Calculated properties

Sn<sub>4</sub>Bi<sub>2</sub>P (tin bismuth phosphide) in #166, (10-11)-oriented surface, 7.4 Å thick film | r2SCAN | average nearest-neighbor distance 2.851 Å | z<sub>max</sub> − z<sub>min</sub> of the slab's atomic positions 5.939 Å | shortest interatomic distance d<sub>min</sub> 2.561 Å
Fr<sub>3</sub>OI in #194, (10-10)-oriented surface, 14.1 Å thick film | r2SCAN | average nearest-neighbor distance 3.119 Å | z<sub>max</sub> − z<sub>min</sub> of the slab's atomic positions 11.71 Å | shortest interatomic distance d<sub>min</sub> 2.848 Å
Hg<sub>3</sub>Zn<sub>2</sub>SeTe<sub>4</sub> in #44, (010)-oriented surface, 6.6 Å thick film | HSE06 | average nearest-neighbor distance 2.661 Å | z<sub>max</sub> − z<sub>min</sub> of the slab's atomic positions 4.997 Å | shortest interatomic distance d<sub>min</sub> 2.499 Å
Ti-Ru-Sn compound Ti<sub>3</sub>Ru<sub>2</sub>Sn<sub>3</sub> in #189, (10-10)-oriented surface, 18.8 Å thick film | r2SCAN | average nearest-neighbor distance 2.661 Å | z<sub>max</sub> − z<sub>min</sub> of the slab's atomic positions 17.31 Å | shortest interatomic distance d<sub>min</sub> 2.445 Å
Cu-Zn-Al compound Cu<sub>4</sub>Zn<sub>3</sub>Al<sub>2</sub> in #164, (10-10)-oriented surface, 7.2 Å thick film | r2SCAN (remark: doubtful: the cells may differ in a second way, such as a distortion that only some of them made, so their differences needn't come from the stated change) | average nearest-neighbor distance 2.494 Å | z<sub>max</sub> − z<sub>min</sub> of the slab's atomic positions 5.470 Å | shortest interatomic distance d<sub>min</sub> 2.449 Å
Mn-Zn-Ga compound Mn<sub>3</sub>Zn<sub>2</sub>Ga<sub>2</sub> in #12, (100)-oriented surface, 4.5 Å thick film | PBEsol | average nearest-neighbor distance 2.506 Å | z<sub>max</sub> − z<sub>min</sub> of the slab's atomic positions 3.535 Å | shortest interatomic distance d<sub>min</sub> 2.469 Å
Sr<sub>2</sub>UCu<sub>2</sub>S<sub>5</sub> (strontium uranium copper sulfide) in #12, (010)-oriented surface, 3.9 Å thick film | PBEsol | average nearest-neighbor distance 2.357 Å | z<sub>max</sub> − z<sub>min</sub> of the slab's atomic positions 4.517 Å | shortest interatomic distance d<sub>min</sub> 2.180 Å
SnPt<sub>3</sub>S<sub>4</sub>Se<sub>4</sub> in #8, freestanding sheet, 2 monolayers | rVV10 | average nearest-neighbor distance 2.491 Å | out-of-plane distance between the outermost atoms 8.558 Å | average interlayer spacing 5.453 Å
Ba-Ca-Pd compound BaCa<sub>3</sub>Pd in #107, (100)-oriented surface, 11.4 Å thick film | r2SCAN | average nearest-neighbor distance 2.867 Å | z<sub>max</sub> − z<sub>min</sub> of the slab's atomic positions 9.550 Å | shortest interatomic distance d<sub>min</sub> 2.771 Å
ZrCuSi<sub>2</sub> (zirconium copper silicide) in #129, (100)-oriented surface, 5.5 Å thick film | PBEsol | average nearest-neighbor distance 2.476 Å | z<sub>max</sub> − z<sub>min</sub> of the slab's atomic positions 3.721 Å | shortest interatomic distance d<sub>min</sub> 2.314 Å
cubic ZrPt<sub>3</sub>, (111)-oriented surface, 9.2 Å thick film | r2SCAN | average nearest-neighbor distance 2.752 Å | z<sub>max</sub> − z<sub>min</sub> of the slab's atomic positions 6.937 Å | shortest interatomic distance d<sub>min</sub> 2.711 Å
RbLiRhF6 in P312, (11-20) surface, 10.5 Å film | r2SCAN | average nearest-neighbor distance 1.964 Å | z<sub>max</sub> − z<sub>min</sub> of the slab's atomic positions 9.777 Å | shortest interatomic distance d<sub>min</sub> 1.712 Å
PdCuZnAl, (110) film, about 11 Å thick, with Sn for the outermost Al | PBEsol | average nearest-neighbor distance 2.537 Å | out-of-plane distance between the outermost atoms 9.283 Å | first-neighbor distance from a substitutional site to the film's host atoms 2.662 Å
Pt-Ni-Zn compound Pt<sub>6</sub>NiZn<sub>2</sub> in #69, (010)-oriented surface, 11.2 Å thick film | PBEsol | average nearest-neighbor distance 2.599 Å | z<sub>max</sub> − z<sub>min</sub> of the slab's atomic positions 9.088 Å | shortest interatomic distance d<sub>min</sub> 2.573 Å
TaMo<sub>2</sub>B<sub>2</sub> (tantalum molybdenum boride) in #127, (100)-oriented surface, 6.1 Å thick film | r2SCAN | average nearest-neighbor distance 2.104 Å | z<sub>max</sub> − z<sub>min</sub> of the slab's atomic positions 4.665 Å | shortest interatomic distance d<sub>min</sub> 1.776 Å
Co-Cu compound Co<sub>5</sub>Cu<sub>2</sub> in #166, (11-20)-oriented surface, 4.9 Å thick film | r2SCAN | average nearest-neighbor distance 2.365 Å | z<sub>max</sub> − z<sub>min</sub> of the slab's atomic positions 3.628 Å | shortest interatomic distance d<sub>min</sub> 2.323 Å
Rb2PdO2 in Immm, (010) surface, 12.3 Å film | HSE06 | average nearest-neighbor distance 2.322 Å | z<sub>max</sub> − z<sub>min</sub> of the slab's atomic positions 10.89 Å | shortest interatomic distance d<sub>min</sub> 2.033 Å
Cs3AuGe4 in Pmmn, (100) surface, 7.1 Å film | HSE06 | average nearest-neighbor distance 2.881 Å | z<sub>max</sub> − z<sub>min</sub> of the slab's atomic positions 5.011 Å | shortest interatomic distance d<sub>min</sub> 2.525 Å
Ru3ZnSi2 in P4/mmm, (101) surface, 11.1 Å film | r2SCAN | average nearest-neighbor distance 2.444 Å | z<sub>max</sub> − z<sub>min</sub> of the slab's atomic positions 9.812 Å | shortest interatomic distance d<sub>min</sub> 2.357 Å
CsVSe<sub>3</sub> (cesium vanadium selenide) in #20, (110)-oriented surface, 6.5 Å thick film | r2SCAN | average nearest-neighbor distance 2.593 Å | z<sub>max</sub> − z<sub>min</sub> of the slab's atomic positions 4.014 Å | shortest interatomic distance d<sub>min</sub> 2.290 Å
Ca<sub>2</sub>SnSe<sub>4</sub> (calcium tin selenide) in #55, (010)-oriented surface, 17.5 Å thick film | HSE06 | average nearest-neighbor distance 2.744 Å | z<sub>max</sub> − z<sub>min</sub> of the slab's atomic positions 16.85 Å | shortest interatomic distance d<sub>min</sub> 2.599 Å
Ca<sub>3</sub>RhGa<sub>3</sub>Ge<sub>2</sub> (calcium rhodium gallium germanide) in #189, (10-10)-oriented surface, 17.8 Å thick film | r2SCAN | average nearest-neighbor distance 2.732 Å | z<sub>max</sub> − z<sub>min</sub> of the slab's atomic positions 16.91 Å | shortest interatomic distance d<sub>min</sub> 2.635 Å
Fe-Pt-Ni compound FePt<sub>4</sub>Ni<sub>4</sub> in #139, (100)-oriented surface, 7.8 Å thick film | r2SCAN | average nearest-neighbor distance 2.478 Å | z<sub>max</sub> − z<sub>min</sub> of the slab's atomic positions 6.588 Å | shortest interatomic distance d<sub>min</sub> 2.388 Å
Ta4WC5, (100) film, about 14 Å thick ({211} on the underlying cubic axes), with V for the outermost Ta | PBEsol | average nearest-neighbor distance 2.094 Å | out-of-plane distance between the outermost atoms 12.27 Å | first-neighbor distance from a substitutional site to the film's host atoms 1.927 Å
Hf-Au-Cu-In compound HfAuCuIn in #216, (110)-oriented surface, 6.9 Å thick film | r2SCAN | average nearest-neighbor distance 2.775 Å | z<sub>max</sub> − z<sub>min</sub> of the slab's atomic positions 5.226 Å | shortest interatomic distance d<sub>min</sub> 2.709 Å
Ca4YIn5 in P4/mmm, (110) surface, 5.4 Å film | r2SCAN | average nearest-neighbor distance 3.288 Å | z<sub>max</sub> − z<sub>min</sub> of the slab's atomic positions 3.189 Å | shortest interatomic distance d<sub>min</sub> 3.223 Å
Cs<sub>2</sub>Rh<sub>2</sub>NiS<sub>4</sub> (cesium rhodium nickel sulfide) in #69, (110)-oriented surface, 10.1 Å thick film | PBEsol | average nearest-neighbor distance 2.459 Å | z<sub>max</sub> − z<sub>min</sub> of the slab's atomic positions 8.251 Å | shortest interatomic distance d<sub>min</sub> 2.166 Å
Ag-Cu compound Ag<sub>9</sub>Cu in #12, (110)-oriented surface, 11.2 Å thick film | r2SCAN | average nearest-neighbor distance 2.762 Å | z<sub>max</sub> − z<sub>min</sub> of the slab's atomic positions 10.67 Å | shortest interatomic distance d<sub>min</sub> 2.656 Å
Ti-Rh-Pd compound Ti<sub>4</sub>RhPd in #123, (101)-oriented surface, 11.6 Å thick film | r2SCAN | average nearest-neighbor distance 2.630 Å | z<sub>max</sub> − z<sub>min</sub> of the slab's atomic positions 10.60 Å | shortest interatomic distance d<sub>min</sub> 2.462 Å
Ca-Ir-Zn compound Ca<sub>4</sub>IrZn in #15, (001)-oriented surface, 8.2 Å thick film | PBEsol | average nearest-neighbor distance 2.828 Å | z<sub>max</sub> − z<sub>min</sub> of the slab's atomic positions 7.600 Å | shortest interatomic distance d<sub>min</sub> 2.661 Å
Ca-Co-Ni-Ga compound CaCoNi<sub>2</sub>Ga<sub>4</sub> in #166, (11-20)-oriented surface, 8.0 Å thick film | r2SCAN | average nearest-neighbor distance 2.470 Å | z<sub>max</sub> − z<sub>min</sub> of the slab's atomic positions 6.300 Å | shortest interatomic distance d<sub>min</sub> 2.357 Å
Sr-Mg-Au compound Sr<sub>2</sub>MgAu, (110)-cut slab, thickness: approx. 8 Å, indexing: ordered cell, substitution: Ag for outermost Au | PBEsol | average nearest-neighbor distance 3.276 Å | out-of-plane distance between the outermost atoms 5.488 Å | first-neighbor distance from a substitutional site to the film's host atoms 3.162 Å